{"formula": "the reaction Ru(C6H6)(chd)(g) + 3 CH3OH(g) → Ru(s) + 2 cyclo[CH2CH2CH2CH2CHCH](g) + 3 HCHO(g)", "case": "chd: 1,3-cyclohexadiene", "xc": "ωB97M-V with measured sublimation enthalpies", "remark": "this method missed its lab check", "enthalpy of reaction at 298 K [eV]": -0.43}
{"formula": "reaction 6 AlH3(N(CH3)3)(g) + 4 Ti(CH3)Cl3(g) → TiAl2(s) + 3 TiCl4(g) + 4 AlH2(CH3)(g) + 6 N(CH3)3(g) + 5 H2(g)", "xc": "ωB97M-V with measured sublimation enthalpies and rev-vdW-DF2's formation energy of the solid", "remark": "this method missed its lab check", "enthalpy of reaction at 298 K [eV]": 2.63}
{"formula": "reaction Ir(EtCp)(chd)(g) + 13 (CH3)2NNH2(g) → Ir(s) + 13 CH3NCH2(g) + 13 HCN(g) + 43/2 H2(g)", "case": "chd: 1,3-cyclohexadiene", "xc": "ωB97M(2) with measured sublimation enthalpies", "remark": "the same calculation in ωB97M-V missed its lab check", "enthalpy of reaction at 298 K [eV]": 17.62}
{"formula": "reaction MoHCp(CO)3(g) + 3/4 chd(g) → Mo(s) + 3/4 C6H6(g) + CpH(g) + 3/8 CH2CHCCH(g) + 3/2 CO2(g)", "case": "chd: 1,3-cyclohexadiene", "xc": "ωB97M-V with measured sublimation enthalpies", "remark": "this method missed its lab check", "enthalpy of reaction at 298 K [eV]": -0.72}
{"formula": "reaction Rh(CH2CHCHCH2)Cp(g) + 1/4 CH3OH(g) → Rh(s) + CpH(g) + CH2CHCHCH2(g) + 1/4 CO(g)", "xc": "ωB97M-V with measured sublimation enthalpies", "remark": "this method missed its lab check", "enthalpy of reaction at 298 K [eV]": -0.23}
{"formula": "reaction Co(EtCp)2(g) + 2 SiH4(g) → CoSi2(s) + 2 cyclo[C(CHCH3)CHCHCHCH](g) + 5 H2(g)", "xc": "ωB97M(2) with measured sublimation enthalpies and rev-vdW-DF2's formation energy of the solid", "remark": "the same calculation in ωB97M-V missed its lab check", "enthalpy of reaction at 298 K [eV]": 1.57}
{"formula": "the reaction 3 Ni(CH2CHCH2)2(g) + SiH4(g) → Ni3Si(s) + 5 CH3CHCH2(g) + CH2CCH2(g)", "xc": "CCSD(T) with measured sublimation enthalpies and rev-vdW-DF2's formation energy of the solid", "enthalpy of reaction at 298 K [eV]": -4.52}
{"formula": "the reaction Ni(CH2CHCH2)Cp(g) + 2 SiH3N(CH3)2(g) → NiSi2(s) + CpH(g) + CH3CHCH2(g) + 2 HN(CH3)2(g) + H2(g)", "xc": "ωB97M-V with measured sublimation enthalpies and rev-vdW-DF2's formation energy of the solid", "remark": "this method missed its lab check", "enthalpy of reaction at 298 K [eV]": -2.24}
{"formula": "reaction of MoO2Cl2(g) with 4 SiHCl3(g) and 3 H2(g) to give MoSi2(s), 2 SiCl3OH(g) and 8 HCl(g)", "xc": "ωB97M-V with measured sublimation enthalpies and rev-vdW-DF2's formation energy of the solid", "remark": "this method missed its lab check", "enthalpy of reaction at 298 K [eV]": 0.01}